DFT results

formula, space group, system, experimental value, method, remark, result
CoMnAs, No. 129, +2% biaxial strain parallel to (001), -, MACE-MPA-0 (machine-learned potential), -, volume 14.1 Å³ per atom
LuCsC₂O₆, No. 15, pressurized to 10 GPa, -, DFT (PBEsol), -, mean electron effective mass 1.49 electron masses
calcium monoselenide, No. 225, -, "electronic permittivity = 5.04 (rock-salt), refractive index = 2.274 (B1, at 589 nm)", DFT-LDA, -, mean electronic relative permittivity 6.028; long-wavelength refractive index (mean over directions) 2.455; birefringence (extraordinary less ordinary index) 0.000
ordered Hf₀.₅Zr₀.₅O₂, No. 115, -0.5% biaxial strain parallel to (110), -, PBE0, -, calculated smallest direct gap 6.728 eV
sodium lanthanum titanate, No. 25, pressurized to 5 GPa, -, r2SCAN meta-GGA, -, calculated band gap 2.55 eV
SnZnCTe, No. 24, -, -, PET-OMat-S (machine-learned potential), -, lowest optical phonon at the zone centre (negative if imaginary) 73.99 cm⁻¹
ordered Ge₀.₅Sn₀.₅O₂, No. 186, -, -, r2SCAN meta-GGA, -, density 2.878 g/cm³; mean distance to the nearest neighbour 1.753 Å; lattice constant a 5.930 Å; lattice constant c 9.674 Å; mean distance from the Sn site to its 4 nearest neighbours 1.908 Å
calcite-type titanium(III) borate, No. 167, -, -, r2SCAN meta-GGA, -, density of states within about 0.2 eV of the Fermi level 0.614 states/eV per atom; spin polarisation near the Fermi level 100 %; largest spin moment on one atom 0.923 μB
C15 ZrMn2, Fd-3m, -, -, DFT (PBEsol), -, density of states within about 0.2 eV of the Fermi level 1.090 states/eV per atom; spin polarisation near the Fermi level 37.12 %; largest spin moment on one atom 0.796 μB
MnZnTe2, R-3m, +1.6% uniaxial strain along [0001], -, CHGNet 0.3.0 (machine-learned potential), -, "energy relative to the unstrained cell 0.530 meV/atom; uniaxial stress, positive in tension 0.440 GPa"
fct PtCo, -, -, -, DFT (PBEsol), without LO-TO splitting, highest zone-center phonon frequency 225 cm⁻¹
SnGeSb₂Te₅, No. 1, "P1 ordered phase, 56% dissimilar pairs", -, SevenNet-l3i5 (machine-learned potential), -, formation energy -0.13 eV per atom